| crystal | symmetry | method | remark | HSE06 conduction band offset relative to InP for the most stable surface [eV] |
|---|---|---|---|---|
| RbCuZrTe3 (001) surface | P2_1/m | band alignment (HSE06, as a correction to r2SCAN+rVV10) | about 2.5 eV more on a face of like energy | -0.31 |